| Formula | Symmetry | Functional | Theoretical offset of the absorption onset above the band gap [eV] | Direct absorption onset at α = 10 μm⁻¹ [eV] | α_direct at λ = 589 nm [per μm] | Theoretical maximum power conversion efficiency of a 0.5 μm thick solar cell from direct absorption [%] |
|---|---|---|---|---|---|---|
| Au₂SrGeSe₄ | I222 | r2SCAN+rVV10 shifted to the HSE06 gap | 1.07 | 2.62 | 0.68 | 12.4 |
| MnYSr₂S₅ | Cmc2₁ | r2SCAN shifted to the HSE06 gap | 0.11 | 1.01 | 12 | 25.4 |